Simulation summary

CH3NCCH2* dissociation into CH3NCCH* + H* on ScSi(010) (Sc/Si termination, c < a < b setting) | optB88-vdW//rev-vdW-DF2 (remark: not checked against measurements) | reaction energy with each species adsorbed separately -0.21 eV
Mo(NH)(CO)₄* → Mo(CO)₄* + NH* on the Mo/N-terminated β-Mo₂N(001) surface | harmonic transition-state theory on RPBE//rev-vdW-DF2 (remark: a bond is so stretched that an adsorbate may be little more than its pieces; a ligand is bound by another atom than usual) | log10 kb (s⁻¹ per site, unit coverages) at 300 °C 8.9
clean TiO2 anatase (101), ordered monolayer of the amine C6H7N (R-NH2 → RNH2*, R = phenyl) | BEEF-vdW on rev-vdW-DF2 geometries (remark: not checked against measurements; a small difference, which magnifies errors) | differential reaction energy per molecule from 2.58 to 3.45 molecules/nm² (negative = favorable) -0.9 eV | differential reaction energy per molecule from 3.45 to 5.17 molecules/nm² (negative = favorable) 0.6 eV
B2* dissociation to 2 B* on Ru(0001) | optB88-vdW//rev-vdW-DF2 (remark: not checked against measurements) | reaction energy with each species adsorbed separately 0.06 eV
an isolated pair of neutral Li and Sr atoms, lowest electronic state found, head-on collision, by centre-of-mass energy | scalar-relativistic r2SCAN (remark: not checked against measurements) | r_min(E = 1 eV) 2.299 Å | r_min(E = 3 eV) 1.825 Å | r_min(E = 10 eV) 1.368 Å | r_min(E = 30 eV) 1.052 Å | r_min(E = 100 eV) 0.728 Å | r_min(E = 300 eV) 0.4988 Å
polar o-Hf0.5Zr0.5O2 with 6.25% of the cations replaced by Dy and 1.56% of the O sites left vacant as compensation, no applied stress, random alloy modelled by one Hf15Zr15Dy2O63 SQS, single-domain, axis convention: 1 the longest axis, 3 parallel to P on the fluorite-referenced branch | r2SCAN (remark: not checked against measurements) | piezoelectric coefficient e33 -1.28 C m⁻² | piezoelectric coefficient e31 -1.56 C m⁻² | piezoelectric coefficient e32 -1.58 C m⁻² | piezoelectric coefficient e15 -0.25 C m⁻² | piezoelectric coefficient e24 0.65 C m⁻²
rhodium silicide Rh2Si [Pnma], rhodium-on-silicon-site plus silicon monovacancy pair | r2SCAN + transition-state theory with r2SCAN vibrations (remark: this method missed its lab check on diffusion in compounds; a lower path may exist) | log10(D_defect,a / cm² s⁻¹) at 300 °C -23.9
Zn_Sn substitutional impurity in free-standing monolayer SnSe with a puckered honeycomb lattice | r2SCAN+rVV10 (remark: not checked against measurements) | formation energy when neutral (from hcp Zn and α-Sn) -0.14 eV
the gas-phase dissociative ionization e⁻ + HOCH2CH2OH → CH2OH⁺ + CH2OH + 2 e⁻, parent molecule: ethylene glycol | r2SCAN-D4//ωB97X-D3(BJ) | reaction threshold energy from thermochemistry at 0 K 10.97 eV
GaN(1-100)–SiO2 interface structure, mean line of the regular Si atoms inside the amorphous SiO2 in a stack | PBEsol ΔSCF on HSE06 geometries (remark: one small model of the interface) | energy separation between the Si 2p core level and the GaN VBM, after calibration to one experimental XPS peak 101.28 eV
loss of one H atom from adsorbed TiHBr3 to the surface, forming TiBr3* and H*, on Al-terminated Al3Ti(110) | harmonic transition-state theory on optB88-vdW//rev-vdW-DF2 (remark: the same calculation in rev-vdW-DF2 missed its lab check on barriers) | log10 of the forward rate coefficient in s⁻¹ at 200 °C 6.2 | log10 of the forward rate coefficient in s⁻¹ at 300 °C 7.6 | log10 of the forward rate coefficient in s⁻¹ at 400 °C 8.5
gas-phase reaction GaMe2(iBu) → GaHMe2 + Me2C=CH2 | ωB97M(2)//PBE0-D3(BJ) (remark: not checked against measurements) | enthalpy of reaction at 298 K 96.7 kJ/mol
gaseous P(OMe)3, name: trimethoxyphosphine | binary-encounter-Bethe (BEB) theory on Hartree-Fock orbitals with an ωB97M-V threshold (remark: not checked against measurements) | electron-impact TICS at 70 eV 15.1 Å² | electron-impact TICS at 100 eV 15.1 Å² | electron-impact TICS at 200 eV 12.5 Å² | electron-impact TICS at 500 eV 7.56 Å² | electron-impact TICS at 1000 eV 4.64 Å²
β-Si3N4(0001) with 6.0 NH2 and 6.0 NH per nm², surface N atom (bonded to H and Si, and to Si of the adsorbate; donating an H bond to N; level with the adsorbate-free surface's top heavy atom) beside the adsorbed product of the step N-H* + Si(nPr)Cl3 → N-Si(nPr)Cl2* + HCl, coverage 0.67 per nm² | r2SCAN on r2SCAN+rVV10 geometries (remark: the product may have lower forms) | ground-state QTAIM charge of N -2.03 e | Q_Bader of N (final state, incl. core-hole charge) -1.59 e
amorphous Al2O3 surface with an OH density of 7.2 nm⁻², bis(tert-butylimido)bis(dimethylamido)molybdenum adsorbed on a full inhibitor layer of ethanol (bound by EtOH + OH* → C2H5O* + H2O; 5.4 per nm²), less one molecule per cell,, 1.11 nm² periodic slab model | r2SCAN+rVV10 (remark: not checked against measurements; crowded by its periodic images; one patch of a glass that a learned potential made; the slab has a lower form) | adsorption energy of the intact molecule, negative when bound -1.01 eV
TiN(111) covered by 2/3 ML O + 1/3 ML OH, both on the N sites that continue the bulk lattice, surface O atom (bonded to 3 Ti, and to Al of the adsorbate; level with the adsorbate-free surface's top heavy atom) beside intact adsorbed AlEt3, surface coverage 1.08 nm⁻² | r2SCAN ΔSCF on r2SCAN+rVV10 geometries (remark: its lab check passed, but had no case like this; an idealized termination) | EB(O 1s) (EF = 0, calibrated to one experimental line) 530.87 eV
interstitial nitrogen at the commensurate Ti(0001)/Al3Sc(111) interface, 1:4 surface-cell matching with a 0° twist, titanium strained in plane by -1.6% and -1.6%, one interstitial solute per 0.87 nm² at its most stable site | r2SCAN (remark: not checked against measurements; an idealized interface, with no sites tried inside the Ti) | E_seg relative to a bulk Al3Sc interstitial site (negative = bound) -1.70 eV
zinc(II) sulfide (ZnS) [F-43m], slip by 1/2[1-10] on the (111) plane, shuffle set, 3% tensile strain normal to the slip plane, including work against the constant normal stress | LDA on r2SCAN geometries (remark: not checked against measurements) | unstable SFE with out-of-plane relaxation only 993 mJ/m²
gaseous RuO2Cl2⁻, doublet, anion of: dichlorodioxoruthenium | ωB97X-D3(BJ) | zero-point vibrational energy (ZPVE) 0.207 eV | min. harmonic vib. freq. 66 cm^-1 | ω_max (harmonic) 989 cm^-1
antipolar orthorhombic (Pbca) HfO2 with La on 6.25% of the cation sites and F on 3.12% of the anion sites, stress-free, one quasi-random Hf30La2O62F2 cell | HSE06 on r2SCAN+rVV10 geometries (remark: not checked against measurements) | energy referenced to the polar Pca21 structure -6.1 meV per formula unit
Σ55 (9-52)[11-2] symmetric tilt grain boundary in fcc Ir | r2SCAN + Landauer transport (remark: this method missed its lab check; may not be converged) | resistance-area product 0.618 fΩ m² | average probability of electron reflection 55.6 % | area-normalized Landauer conductance 0.8999 ×10¹⁵ S/m²
B3 aluminium phosphide, Ge dopant on an Al site, [defect] = 1×10²⁰ cm⁻³, q = +1, ignoring scattering from mobile carriers | PBEsol (partly with r2SCAN force constants) + T-matrix and Boltzmann transport (remark: the same calculation in r2SCAN missed its lab check on dopants that give free carriers; the defect's scattering is probably a little low) | mean defect-induced phonon scattering rate at 1 THz 0.14 ns⁻¹ | mean defect-induced phonon scattering rate at 1.5 THz 0.85 ns⁻¹ | mean defect-induced phonon scattering rate at 2 THz 3.7 ns⁻¹ | mean defect-induced phonon scattering rate at 3 THz 45 ns⁻¹ | mean defect-induced phonon scattering rate at 4 THz 49 ns⁻¹ | mean defect-induced phonon scattering rate at 6 THz 23 ns⁻¹
amorphous In-Ga-Zn oxide (In:Ga:Zn = 1:3:2), O atom (bonded to 1 Ga and 2 Zn at 1.81 to 1.94 Å), defect-free, quenched sample 3 | LAK on r2SCAN geometries (remark: such values missed their lab check; a learned potential made the glass) | ¹⁷O quadrupole coupling constant (C_Q) 4.66 MHz
a shorted capacitor of wurtzite Al0.67Sc0.33N (0001) between Al(111) electrodes, 8 cation planes thick, ordered alloy with zigzag chains of the rarer cation, fcc Al strained to fit the film, abrupt single-domain model | r2SCAN+rVV10 (remark: not checked against measurements; an electrode reconstructed) | normal component of the zero-field polarization for the geometry of the film's central layers, measured from the centrosymmetric layered hexagonal structure 107.5 μC cm⁻² | electric displacement at the centre of the film 108.0 μC cm⁻² | out-of-plane strain at the film center relative to bulk with the same in-plane lattice parameters 0.2 %
Ti_Mo + H adatom pair in a suspended 2H-MoTe2 monolayer | rev-vdW-DF2 | q at EF = E_VBM + Eg/2 -1 e
gas-phase ion-pair formation e⁻ + MoF5(NHMe) → MoF4(NHMe)⁺ + F⁻ + e⁻ | B2GP-PLYP-D3(BJ)//ωB97X-D3(BJ) (remark: not checked against measurements) | reaction threshold energy from thermochemistry at 0 K 9.01 eV
Os [P63/mmc], free-standing 3.09 nm thick (10-10) film, 26 atomic layers, both faces Os-terminated and cut 0.79 Å above the next layer, 300 K, current along [1-210], by projection on atomic spheres | r2SCAN (remark: magnetic here, unlike the bulk, perhaps spuriously; functionals differ widely on its moments) | G_surf/G_total (ballistic, surface states having over 75% of their weight within 5 Å of the surface) 13 %
isolated neutral Hf–Au atom pair, lowest-energy electronic state found | scalar-relativistic r2SCAN | E(next) − E(lowest) for the electron configurations found at R = 1.1 Å 0.19 eV | E(next) − E(lowest) for the electron configurations found at R = 1.2 Å 0.21 eV | E(next) − E(lowest) for the electron configurations found at R = 1.3 Å 0.08 eV | E(next) − E(lowest) for the electron configurations found at R = 1.4 Å 0.02 eV | E(next) − E(lowest) for the electron configurations found at R = 1.5 Å 0.01 eV | E(next) − E(lowest) for the electron configurations found at R = 1.8 Å 0.22 eV
isolated neutral Be–Bi atom pair, lowest-energy electronic solution found, head-on encounter, energy as ECM | scalar-relativistic r2SCAN (remark: not checked against measurements) | r_min(E = 300 eV) 0.627 Å | r_min(E = 1000 eV) 0.4103 Å | r_min(E = 3000 eV) 0.2619 Å
beta-gallia [C2/m], Cr dopant on a Ga site, 4-coordinate Ga site, mean Ga–O bond length 1.84 Å, spin-only moments 1 μB (charge +2) and 2 μB (charge +1), charge +1 in a higher-lying local minimum | HISS (remark: the host also self-traps holes; such values missed their lab check) | optical ionization energy (vertical) for hole detrapping from charge +2 2.59 eV
gaseous GaCl(dmae), name: chloro(2-dimethylaminoethoxo)gallium | ωB97M-V//ωB97X-D3(BJ) (remark: not checked against measurements) | adiabatic ionization energy (AIE) 6.09 eV
free-standing Hf0.5Zr0.5O2 slab (parent phase: tetragonal P42/nmc, orientation: (101), cation layers: 5), clean film at a biaxial strain of -1.5%, Hf planes alternating with Zr planes, indexed to a 3.6 × 3.6 × 5.2 Å bulk cell | r2SCAN+rVV10 (remark: the same calculation in HSE06 missed its lab check; the k-mesh can miss a band edge) | E_vac − E_VBM(bulk) at the positive polar surface 7.68 eV | IP (bulk VBM, P⁻ surface) 7.75 eV